Computed values

Calculations on Al4BSb5 (No. 119) with mTASK yield a conduction-band effective mass of 0.21 m₀.